We ran DFT-LDA on Al₃AsSb₂(101̄0) surface in P6₃mc (film thickness 11.0 Å) and found that its γ_surf is 0.61 J/m².

When Mn₆Co₅Pt(0 0 1) surface in Immm (film thickness 12.1 Å) is calculated with DFT (PBEsol), the γ_surf is 2.80 J/m².

We ran DFT (PBEsol) on Y₂NBi(1 0 0) surface in P4/nmm (film thickness 9.0 Å) and found that its γ_surf is 1.10 J/m².

We ran optB88-vdW on Hf₂Zr₂Nb₃N₇(0 0 1) surface in C2/m (film thickness 14.0 Å) (remark: doubtful: it includes the strain energy of another functional's geometry) and found that its γ_surf is 2.33 J/m².